With RPBE//rev-vdW-DF2, we obtain for the reaction BF* + H* → HF* + B* on Pt(111) (remark: the saddle is only one stage's, and another may be higher; DFT didn't follow the whole path) an E_a relative to separately adsorbed reactants of 2.37 eV.

With r2SCAN+rVV10//rev-vdW-DF2, we obtain for the reaction Ir(acac)(CO)2* + O* → Ir(CO)2* + CH3C(O)2CHC(CH3)O* on Ir(111) precovered with 5.0 O per nm² (1.61 nm² cell, acac: acetylacetonate) (remark: the same calculation in rev-vdW-DF2 missed its lab check on clean surfaces' barriers; the barrier may be too high, as the path starts above the reactants' lowest state; only an estimate, as no saddle converged) an E_a relative to separately adsorbed reactants of 1.85 eV.

Calculations on the formation of SiH3SiH2SiH2* and HCl* from Si3H8* and Cl* on the silicon-terminated HfSi(210) surface (indexed with b < c < a) with optB88-vdW//rev-vdW-DF2 (remark: the same calculation in rev-vdW-DF2 missed its lab check; an adsorbate has partly split; a reactant or product has no intact minimum) yield an E_a relative to separately adsorbed reactants of 1.96 eV.

Calculations on the reaction Rh(acac)(cod)* + O* → Rh(acac)* + cyclo[CH(O)CH2CH2CHCHCH2CH2CH]* on Rh(100) (acac: acetylacetonate, cod: 1,5-cyclooctadiene) with r2SCAN+rVV10//rev-vdW-DF2 (remark: the same calculation in rev-vdW-DF2 missed its lab check; close to its periodic image, so may depend on the cell's size; only an estimate, as no saddle converged) yield an E_a relative to separately adsorbed reactants of 2.38 eV.

Calculations on the Langmuir–Hinshelwood step TaF5* + H* → TaF4* + HF* on H-precovered (17.2 H per nm²), Al-terminated Al3Ta(110) (supercell area of 1.4 nm²) with rev-vdW-DF2 (remark: this method missed its lab check on clean surfaces' barriers; the surface itself rearranges; the barrier may be too high, as the path starts above the reactants' lowest state; the layer rearranges into a higher form than its reference, and a lower one may exist; the search may have missed a lower arrangement of the layer; may include a further rebuilding of the surface; only an estimate, as no saddle converged) yield an E_a relative to separately adsorbed reactants of 4.06 eV.

With r2SCAN+rVV10//rev-vdW-DF2, we obtain for the reaction HI* + O* → OH* + I* on Sc/Si-terminated ScSi(010) (axes c < a < b) (remark: the same calculation in rev-vdW-DF2 missed its lab check; the top lies below the separated reactants or products) an E_a relative to separately adsorbed reactants of -0.04 eV.

With r2SCAN+rVV10//rev-vdW-DF2, we obtain for the reaction Ti(N(CH3)2)* + H* → Ti* + HN(CH3)2* on Si/Ti-terminated Ti5Si3(0001) (remark: the same calculation in rev-vdW-DF2 missed its lab check; run without spin, with rev-vdW-DF2's change with spin added; the program warned about an electronic state; the saddle is only one stage's, and another may be higher; DFT didn't follow the whole path) an E_a relative to separately adsorbed reactants of 2.08 eV.

Calculations on the reaction Mo(CO)6* + O* → Mo(CO)5* + CO2* on Mo(321) precovered with 10.8 O per nm² (supercell area of 1.67 nm²) with RPBE//rev-vdW-DF2 (remark: an adsorbed state may be short-lived; the barrier may be too high, as the path starts above the reactants' lowest state) yield an E_a relative to separately adsorbed reactants of 4.87 eV.

With RPBE//rev-vdW-DF2, we obtain for the reaction Ni(acac)2* + H* → Ni(acac)* + Hacac* on Al-terminated NiAl(100) (Hacac: acetylacetone (enol), acac: acetylacetonate) (remark: the path may rise further; an H atom lies under the surface at this top, so a lower path may exist; the barrier may be far too high, as the path may not begin at the reactant's lowest pose; only an estimate, as no saddle converged) an E_a relative to separately adsorbed reactants of 2.56 eV.

Calculations on the reaction Hf(CH3)2Cp2* + H* → Hf(CH3)Cp2* + CH4* on Hf/N-terminated HfN(100) with RPBE//rev-vdW-DF2 (remark: an adsorbed state has a lower form, perhaps behind a barrier; further bonds break past the saddle) yield an E_a relative to separately adsorbed reactants of 2.12 eV.

Calculations on the reaction AlH(CH3)2* + NiCl2* → AlH(CH3)2Cl* + NiCl* on Al-terminated Ni2Al3(10-11) with RPBE//rev-vdW-DF2 yield an E_a relative to separately adsorbed reactants of 0.57 eV.

Calculations on the reaction Cu(hfac)(vtms)* + O* → Cu(vtms)* + CF3C(O)2CHC(CF3)O* on Cu(111) (hfac: hexafluoroacetylacetonate, vtms: vinyltrimethylsilane, SiC5H12) with rev-vdW-DF2 (remark: this method missed its lab check; only an estimate, as no saddle converged) yield an E_a relative to separately adsorbed reactants of 0.78 eV.